Computed values

| compound | space group | case | method | remark | result |
|---|---|---|---|---|---|
| SrLa2SnO6 | #146 | under biaxial strain of -1% in the (0001) plane | mBJ | doubtful | orientationally averaged effective hole mass (harmonic average) 2.198 m0 |
| RbZnAuTe2 | Cmme | +1.2% biaxial strain in the (010) plane | DFT-r2SCAN | - | cell volume per atom 34.1 Å³ per atom |
| La2Cr3Si | #194 | - | DFT-PBEsol | without LO-TO splitting | ω_max(Γ) 360 cm⁻¹ |
| Fe6Cu3PdNi2 | #123 | under biaxial strain of -2.25% in the (001) plane | DFT-r2SCAN | - | electronic DOS in a window of about ±0.4 eV centered on the Fermi energy 0.604 states/eV per atom; spin polarization near E_F -54.32 %; maximum local spin moment 3.018 Bohr magnetons; strain energy per atom 9.795 meV atom⁻¹; average of the two in-plane principal stresses (tension taken as positive) -6.208 GPa |
| ZrV2N | #129 | - | DFT-r2SCAN | without LO-TO splitting | ω_max(Γ) 520 cm⁻¹ |
| Mn3GaVSe8 | #160 | under biaxial strain of +1% in the (0001) plane, other dimensions fixed | MACE-MPA-0 (machine-learned potential) | - | strain energy per atom 1.204 meV atom⁻¹; average of the two in-plane principal stresses (tension taken as positive) 0.879 GPa |
| VW2Se4Te2 | #156 | - | rVV10 | - | ΔH_f -0.34 eV atom⁻¹ |
| MnCo2InN | P4/mmm | -0.8% uniaxial strain along [001] | DFT-PBEsol | - | ⟨ε_⊥⟩ 0.152 % |
| NbSe | #129 | - | LDA (VWN) | doubtful | mean Fermi velocity ⟨v_F⟩ 3.501 10⁵ m/s |
| Ti2TaVN2 | #99 | - | DFT-PBEsol | - | electronic DOS in a window of about ±0.2 eV centered on the Fermi energy 0.496 states/eV per atom; VRH shear modulus G 112.5 GPa; Hill-averaged Young's modulus 291.8 GPa; second-order elastic constant C11 363.0 GPa; second-order elastic constant C12 167.1 GPa; second-order elastic constant C13 169.9 GPa |
| AgCuNiSn | Pmmm | on the lattice of AgCuPdSn | vdW-DF2 | - | electronic DOS in a window of about ±0.2 eV centered on the Fermi energy 0.516 states/eV per atom; mean Fermi velocity ⟨v_F⟩ 6.351 10⁵ m/s; maximum local spin moment 0.000 Bohr magnetons |
| Pd7Al3 | #12 | under biaxial strain of -0.8% in the (010) plane | DFT-HSE06 | - | electronic DOS in a window of about ±0.2 eV centered on the Fermi energy 0.227 states/eV per atom; strain energy per atom 1.304 meV atom⁻¹; average of the two in-plane principal stresses (tension taken as positive) -1.771 GPa |